According to HSE06 at r2SCAN's lattice, C on Si's site next to P on Si's site in 4H-SiC (P63mc) (4H polytype, charge +1, C1 symmetry) has an average C–C bond length over 4 bonds to the defect C of 1.672 angstrom and an interatomic distance d_P–C from the defect P, averaged over 4 adjacent C atoms of 1.836 angstrom.

At the scalar-relativistic r2SCAN level, an isolated pair of neutral F and Ca atoms (lowest electronic state found, head-on collision, by centre-of-mass energy) (remark: not checked against measurements) shows an internuclear separation at closest approach for E = 1 eV of 1.371 angstrom, an internuclear separation at closest approach for E = 3 eV of 1.322 angstrom, an internuclear separation at closest approach for E = 10 eV of 1.199 angstrom, an internuclear separation at closest approach for E = 30 eV of 1.001 angstrom, an internuclear separation at closest approach for E = 100 eV of 0.765 angstrom and an internuclear separation at closest approach for E = 300 eV of 0.574 angstrom.

At the PBEsol + Boltzmann transport level, step-free, uncovered RuAl(110) surface (CsCl prototype) (primitive surface unit cell) (remark: the same calculation in r2SCAN missed its lab check on pure metals) shows a diffuse scattering fraction 1 - p (0 for specular scattering) of 0.419, a current-direction-averaged slope of film resistivity versus inverse thickness per surface, thick-film limit of 4.56 μΩ cm nm, an excess resistivity × film thickness per surface, thick-film limit, for current flow along [001] of 0.56 μΩ cm nm, an excess resistivity × film thickness per surface, thick-film limit, for current flow along [1-10] of 8.55 μΩ cm nm, a diffuse scattering fraction 1 - p before relaxation (0 for specular scattering) of 0.424 and a fully diffuse value of one surface's contribution to (ρ − ρ0)d in a thick film of 10.87 μΩ cm nm.

According to transition-state theory with Eckart tunneling on ωB97M-V//ωB97X-D3(BJ), the gas-phase reaction MoCl5 + CH3OH → Mo(CH3O)Cl4 + HCl (remark: this method missed its lab check on rates) has a log₁₀ of the rate coefficient in cm³ molecule⁻¹ s⁻¹ at 100 °C in the high-pressure limit of -15.1, a log₁₀ of the rate coefficient in cm³ molecule⁻¹ s⁻¹ at 200 °C in the high-pressure limit of -14.9, a log₁₀ of the rate coefficient in cm³ molecule⁻¹ s⁻¹ at 300 °C in the high-pressure limit of -14.8 and a log₁₀ of the rate coefficient in cm³ molecule⁻¹ s⁻¹ at 400 °C in the high-pressure limit of -14.7.

At the r2SCAN with a full core hole level, an O atom (neighbours Ga at 1.88 Å (which has 4 O), In at 2.09 Å (5 O), In at 2.18 Å (5 O), In at 2.58 Å (6 O); 2.48 Å from the defect) at an O vacancy (charge +2; the missing O was bonded to 3 In; nearest metals In at 2.3 Å, In at 2.3 Å, In at 2.5 Å, In at 3.1 Å and In at 3.2 Å) in amorphous 10:1:1 indium-gallium-zinc oxide (remark: such values missed their lab check; a learned potential made the glass) shows a shift in the O K-edge absorption threshold with respect to the same atom without the defect of -0.18 eV and an O K-edge XAS centroid shift vs. the same atom in the defect-free structure of 0.02 eV.

According to transition-state theory on HSE06-D3(BJ)//r2SCAN+rVV10, the reaction SnCl4 → SnCl3* + Cl* on a-Al2O3 with a surface OH coverage of 7.2 per nm² (lateral cell area 1.11 nm², under 10 Pa of gas) (remark: r2SCAN+rVV10 missed its lab check on sticking probabilities; one patch of a glass that a learned potential made; other bonds change too; the slab has a lower form; with estimated vibrations) has a log10 of the first-order rate constant for reaction of the adsorbed species, in s⁻¹, at 250 °C of 5.5.

According to ωB97M-V//r2SCAN+rVV10, TiCl4 adsorption on fluorinated monoclinic ZrO2(001), bridging F coverage 7.5 nm⁻² (0.93 intact molecules per nm²) (remark: not checked against measurements) has an E_ads (negative for stable adsorption) of -2.07 eV.

At the PBEsol on r2SCAN geometries level, In_Ta substitutional defect in amorphous Ta36Si14N50 (unweighted average over sites) (remark: not checked against measurements; a learned potential made the glass; only 1 site gave a value) shows a ΔE_sub, reference: bulk In, bulk Ta of 2.71 eV.

According to LAK on r2SCAN geometries, an H atom (neighbours Ga at 1.82 Å (which has 4 O), In at 1.86 Å (5 O); nearest O at 2.20 and 2.41 Å) at interstitial H (charge -1; as H on metal; nearest metals Ga at 1.8 Å, In at 1.9 Å, Ga at 2.8 Å, In at 3.1 Å and In at 3.3 Å) in amorphous 2:2:1 indium-gallium-zinc oxide (remark: such values missed their lab check, which had only other elements; a learned potential made the glass; usually not the lowest form at this charge) has an electric quadrupole coupling constant C_Q of the ²H nucleus of 0.044 MHz and an asymmetry ηQ of the quadrupole coupling tensor of 0.50.

According to optB88-vdW//rev-vdW-DF2, COH adsorbed on the Ni (111) facet (remark: the same calculation in rev-vdW-DF2 missed its lab check) has a reaction energy to form it from the gases CH4, H2O and H2 of 1.23 eV.

At the HSE06 level, an undercoordinated Si site (one dangling bond, three bonds to Si) near the interface of a nitrided SiO2 film with its Si(001) substrate (located in Si, interface 1 at a distance of 1.4 Å) (remark: one site in one model; one charge is only metastable; this method failed its lab check) shows an ε(+1/0) − E_VBM, Si of -0.08 eV, a separation of the Si conduction-band bottom from the +1/0 charge-state transition level, E_CBM − ε of 1.20 eV, a +1/0 CTL referenced to the VBM of amorphous SiO2 of 3.74 eV and a CTL (+1/0) depth below the a-SiO2 CBM of 3.73 eV.

At the RPBE//r2SCAN+rVV10 level, the etch step (*Si)2(*SiI)SiI + I2(g) → (*Si)2SiI2 + *SiI2 (I2 breaking the Si-Si dimer bond) on Si(100)-(2×1), with one I on each dimer atom (1.18 nm² cell) (remark: r2SCAN+rVV10 missed its lab check on barriers; a lower path may exist; includes the strain of a crowded layer) shows an activation barrier relative to the adsorbed state of 3.96 eV and an energy of the TS referenced to the separated reactants of 3.95 eV.

At the r2SCAN+rVV10 level, h-BN-like Al0.67Sc0.33N with 16.7% B substitution on the cation sublattice, layers constrained to be planar (Al24Sc16B8N48 SQS supercell, one configuration, coherent with wurtzite (0001) at +2% biaxial strain) shows an effective coordination of Al atoms of 3.7, an average bond length lav of Al of 1.892 angstrom, an effective coordination of Sc atoms of 4.3, an average bond length lav of Sc of 2.086 angstrom, an effective coordination of B atoms of 2.5 and an average bond length lav of B of 1.443 angstrom.

At the B3LYP-D4/C-PCM level, the third transition state in the aqueous cleavage of the Ge-Ge bond of GeH2(OH)-GeH3 (a cluster model of germanium) by HF (3 further explicit waters, etchant at 1 mol/L, associative path; at this point: 2 H transfers) shows a length of the Ge–Ge bond to the leaving group of 5.504 angstrom and a magnitude of the imaginary vibrational frequency of 479 cm-1.

According to r2SCAN, oxygen interstitial in low-density a-InGaZnO4 with a density of 4.75 g cm⁻³ (charge -1, with O bonded to Ga at 1.94 Å, In at 2.25 Å, In at 2.26 Å, Zn at 2.47 Å) (remark: a learned potential made the glass) has a Bader charge of that O of -1.01 e.

At the r2SCAN level, an In atom (neighbours O at 2.08, 2.13 and 2.13 Å; nearest metal Zn at 2.78 Å; 2.13 Å from the defect) with the most spin in its sphere at an O vacancy holding one H (charge 0; as H on metal; the missing O was bonded to 2 In and 2 Zn; nearest metals Zn at 2.0 Å, In at 2.1 Å, In at 2.4 Å, Zn at 3.0 Å and Zn at 3.1 Å) in amorphous In-Zn-O with In:Zn = 1:3 (remark: a learned potential made the glass; this form is never the stable one in HSE06) shows an integrated s spin density within the atom's PAW sphere of 0.139 electrons, a np↑ − np↓ within the atomic PAW sphere of 0.097 electrons and an on-site d spin population (PAW sphere) of -0.003 electrons.

At the RPBE on r2SCAN geometries level, the recoil ejection of H from the surface of (110)-oriented molybdenum with 4.8 × 10¹⁴ hydrogen atoms/cm² added to its bare surface (PKA: outermost H with 3 H–Mo bonds to the surface, direction: outward normal, cell: 0.84 nm², temperature: 0 K) (remark: the same calculation in r2SCAN missed its lab check on differences between elements' cohesive energies) shows a neutral H removal energy at frozen geometry of 2.88 eV.

According to HSE06-D3(BJ)//r2SCAN+rVV10, the reaction O-H* + MoCl5 → O-MoCl4* + HCl on α-cristobalite SiO2(101) slab terminated by single silanols at a coverage of 4.9 nm⁻² (surface cell area 1.63 nm²) (remark: r2SCAN+rVV10 missed its lab check on barriers; a higher saddle may lie on the way; includes a surface proton's move) has an activation energy from the adsorbed state of 0.08 eV.

According to r2SCAN+rVV10//rev-vdW-DF2, Nb–Cl bond scission of NbCl* to Nb* + Cl* over the Si termination of NbSi2(10-12) (remark: the same calculation in rev-vdW-DF2 missed its lab check) has a forward barrier Ea,fwd, referenced to the adsorbed reactant of 1.29 eV.

According to scalar-relativistic ωB97M-V, the Si + Ti system (two neutral atoms in free space) (lowest-energy spin-unrestricted solution found) (remark: unlike r2SCAN's) has a N↑ − N↓ at 0.3 Å separation of 4 and a N↑ − N↓ at 2 Å separation of 0.00.

According to r2SCAN, an isolated 1.75 nm thick (0001) slab of hexagonal MoP (P-6m2) (11-layer slab, Mo-terminated on both sides) (remark: this method missed its lab check on elements' work functions) has a Φ of 4.11 eV.

According to PBE0-D3(BJ)//ωB97X-D3(BJ), the gas-phase DEA reaction AlBrI2 + e⁻ → AlBrI + I⁻ (remark: not checked against measurements) has an Eth (thermochemical, 0 K) of 0.34 eV.

According to ωB97M-V/SMD//B3LYP-D4, the fourth transition state in the aqueous cleavage of the Si-O bond of SiF3-OSi(OH)3 (a cluster model of SiO2) by water (helped by HF) (3 further explicit waters, etchant at 1 mol/L, associative path; at this point: Si-O breaks) has a Wiberg bond order between the central Si and the leaving O of 0.24, an IAO partial charge of the central Si of 2.06 e and an IAO charge q(O) of the leaving atom of -0.87 e.

At the optB88-vdW on rev-vdW-DF2 geometries level, an ordered monolayer of the carboxylic acid C5H10O2 (R-COOH → RCOO* + ½ H2, R = butyl) on clean Au(111) (Γ = 5.49 molecules nm⁻², 2/cell) (remark: not checked against measurements; without the herringbone reconstruction) shows a ΔE_rxn per molecule (vs uncoated surface + gas, negative if favourable) of -0.26 eV.